First-principles data

At the DD-r2SCAN level, the N self-interstitial paired with Ge at the Ga position in GaN (most stable geometry for each charge state) (remark: the pair may not be bound; not checked against measurements) shows a charge-state +2 relaxation volume, Fermi level pinned to the valence band edge of 12.8 Å³, a relaxation volume ΔV_rel of the +2 charge state, Fermi energy at the conduction band edge of 24.8 Å³, a gradient of formation energy against tensile biaxial strain, (001) plane, charge +2, p-type limit (E_F at VBM) of -294 meV/%, a dE_f/dε for uniaxial stress ∥ [100] (ε > 0 in tension, q = +2, E_F = E_VBM, min. over orientations) of -118 meV/% and a max ∂E_form/∂ε for [100] uniaxial stress, tension positive, maximum taken over orientations, charge state q = +2, ε_F = VBM of -60 meV/%.

At the r2SCAN ΔSCF level, N on O's site next to Ti on Hf's site in HfSiO4 (I41/amd) (charge -1, atom: Ti with 1 N at 1.83 Å and 7 O at 2.08 to 2.49 Å, part of the defect) (remark: such values missed their lab check, which had only other elements) shows a Ti 2p XPS chemical shift vs. Ti on the Hf site (q = 0) of -1.45 eV, an initial-state contribution to the Ti 2p core-level shift relative to substitutional Ti on the Hf site in charge state 0 of -1.64 eV and a final-state contribution to the Ti 2p core-level shift relative to Ti on the Hf site in charge state 0 of 0.19 eV.

At the r2SCAN ΔSCF level, a vacancy on the O sublattice paired with Li at the Be position in wurtzite BeO (charge -1, atom: Li with 3 O at 1.83 to 1.85 Å, part of the defect) (remark: such values missed their lab check, which had only other elements) shows a Li 1s XPS chemical shift vs. Li on the Be site (q = -1) of -0.04 eV, an initial-state contribution to the Li 1s core-level shift relative to substitutional Li on the Be site in charge state -1 of 0.28 eV and a final-state contribution to the Li 1s core-level shift relative to Li on the Be site in charge state -1 of -0.32 eV.

According to RPBE on r2SCAN geometries, Fe at the Mo position in Mo2N (I41/amd, #141) (remark: not checked against measurements; the host's order may not be its lowest; the perfect host can distort, which makes this less sure; may not be converged with the cell's size) has a Fe impurity formation energy, referenced to bulk Fe and bulk Mo of 0.25 eV.

According to harmonic transition-state theory on r2SCAN+rVV10//rev-vdW-DF2, the reaction Si3H8* + Cl* → SiH3SiH2SiH2* + HCl* on Si-terminated tetragonal MoSi2(112) precovered with 8.1 Cl per nm² (1.24 nm² cell) (remark: the same calculation in rev-vdW-DF2 missed its lab check on clean surfaces' barriers; the surface itself rearranges; the layer has a lower arrangement that the search missed; the barrier may be too high, as the path starts above the reactants' lowest state; the layer rearranges into a higher form than its reference, and a lower one may exist; may include a further rebuilding of the surface) has a log10 of the site-normalized forward rate constant in s⁻¹ at unit coverages, 200 °C of -8.4, a log10 of the site-normalized forward rate constant in s⁻¹ at unit coverages, 300 °C of -4.8 and a log10 of the site-normalized forward rate constant in s⁻¹ at unit coverages, 400 °C of -2.2.

At the PBEsol ΔSCF on HSE06+D3(BJ) geometries level, an S atom (bonded to 3 Mo at 2.35 to 2.37 Å; 3.1 Å from the defect's centre; 1.5 Å into the monolayer MoS2 from the other interface) at an S vacancy (charge -2; spin moment 2 μB; 1.5 Å into the monolayer MoS2 from the interface) in a stack of a-HfO2/1L-MoS2 heterostructure (remark: atoms' shifts narrowly missed their lab check; one small model of the interface) shows an initial-state part of the S 2p shift (relative to the mean line inside the monolayer MoS2 without the defect) of -1.05 eV and a final-state (screening) part of the S 2p shift (relative to the mean line inside the monolayer MoS2 without the defect) of 0.14 eV.

According to harmonic transition-state theory on r2SCAN+rVV10//rev-vdW-DF2, the cleavage of adsorbed SiHCl3 to adsorbed SiHCl2 plus adsorbed Cl on Ru/Si-terminated CsCl-type RuSi(110) precovered to 16.5 Ru per nm² (in-plane cell area 0.97 nm²) (remark: the same calculation in rev-vdW-DF2 missed its lab check on clean surfaces' barriers; the surface itself rearranges; the program warned about an electronic state; an adsorbed state may be short-lived; the saddle is mainly another motion than the bond's breaking; further bonds break past the saddle) has a log10 of the reverse reaction rate per site in s⁻¹ at unit coverages and 300 °C of -14.1.

At the r2SCAN+rVV10 level, the band of the Si-H stretch of SiH bonded to Ge and two Si (one mode per cell) beside the reacting site before the step SiH2Cl2(g) → SiH2Cl* + Cl* (at two bonded surface atoms (bare Ge and bare Ge)) on otherwise H-terminated Si(110) (in-plane cell area of 1.3 nm²) shows a vibrational frequency in the harmonic approximation of 2129 cm-1, an anharmonic frequency (Morse estimate) of 2048 cm-1 and a vibrational wavenumber in the harmonic approximation with hydrogen exchanged for deuterium of 1531 cm-1.

According to HSE06 on r2SCAN geometries, a Ga atom (bonded to 4 O; 3.97 Å from the defect) at an O vacancy (charge +2; the missing O was bonded to 3 In and 1 Zn; nearest metals In at 2.3 Å, In at 2.3 Å, Zn at 2.5 Å, In at 2.5 Å and Ga at 3.4 Å) in amorphous InGaZnO_x (In/Ga/Zn molar ratio 3/2/1) (remark: such values missed their lab check; a learned potential made the glass; includes a lasting rearrangement of the glass) has a ⁷¹Ga C_Q of 18.5 MHz.

According to rev-vdW-DF2, an ordered monolayer of the carboxylic acid C7HF5O2 (R-COOH → RCOO* + ½ H2, R = pentafluorophenyl) on clean Ta(110) (areal density 3.26 nm⁻², 2-molecule supercell) (remark: a carboxylate has bent over, and binds through its carbon too) has a mean molecule–substrate bond count of 7 per molecule, an average O–Ta bond length (molecule–surface) of 2.14 angstrom and an average C–Ta bond length (molecule–surface) of 2.61 angstrom.

At the PBEsol on rescaled r2SCAN geometries level, the Al_Mo-B_i pair in Mo (Im-3m, #229) (supercell, N_sites = 108) (remark: not checked against measurements; too high if a lone guest has a lower form; the interaction reaches far, so further shells and periodic images may matter; only an order of magnitude, with no vibrational entropy) shows an equilibrium log₁₀[c_pair/(c_1 c_2)] in dilute solution at 100 °C (c_1 and c_2 for unpaired atoms, all concentrations per host atom) of 5.1 and an equilibrium log₁₀[c_pair/(c_1 c_2)] in dilute solution at 400 °C (c_1 and c_2 for unpaired atoms, all concentrations per host atom) of 3.1.

According to RPBE//rev-vdW-DF2, the H-transfer step from adsorbed PH3 to the Rh(100) surface, PH3* → PH2* + H* (remark: the saddle is mainly another motion than the bond's breaking) has an activation energy (E_a) relative to the adsorbed reactant state of 0.06 eV and an E_a,app (from the gas-phase reactant) of -1.13 eV.

At the r2SCAN on r2SCAN+rVV10 geometries level, a surface F atom (bonded to Hf; 0.5 Å below the adsorbate-free surface's top heavy atom; one of 2 alike) beside reacted SF4 (split into F3S (with no bond to the surface) and F (on Hf)) on fluorinated monoclinic HfO2(-111), with 18.3 F per nm² (coverage 0.76 per nm²) (remark: the surface is metastable, as it has a lower form; other products may be lower) shows a ground-state QTAIM charge of F of -0.68 e, a Bader charge of F with the core hole (hole charge included) of 0.04 e and an initial-state ΔBE(F 1s) range across like atoms (max − min) of 0.08 eV.

At the r2SCAN meta-GGA level, polar orthorhombic Hf0.5Zr0.5O2 (No. 29) with 3.12% of the anions replaced by C and 3.12% of the O sites vacant to balance charge (zero stress, single Hf16Zr16C2O60 SQS, lowest-energy unconstrained switching path found, 32 f.u. reversed) (remark: not checked against measurements) shows an energy barrier to polarisation reversal, ΔE_b of 41.8 meV per formula unit.

At the HSE06-D3(BJ)//r2SCAN+rVV10 with a CCSD(T) cluster correction level, the etch step (*O)3SiF + HF(g) + HF(g) → (*O)2SiF2 + *OH + HF(g) (HF breaking the Si-O back bond, with a second HF as the proton's relay; once the site has reacted with 1 HF) on dehydroxylated α-quartz SiO2(0001) with siloxane bridges (simulation cell of 1.44 nm²) (remark: r2SCAN+rVV10 missed its lab check on barriers; a better way to the gas may need less) shows an overall reaction barrier, taken as the greatest climb from any state to a later one on the energy profile including desorption of 1.04 eV.

According to r2SCAN+rVV10, one Si atom on free-standing graphene with a four-atom hole (one C and its three neighbours) (at the transition state for passing through) (remark: bonds of the sheet break open; within the noise) has a 3rd highest normal-mode wavenumber of the guest with the substrate frozen, imaginary modes negative of -78 cm-1.